Calculated properties

At the r2SCAN+rVV10 level, Y2GeCl2 (space group P-3m1) shows a calculated minimum direct energy gap of 0.717 eV.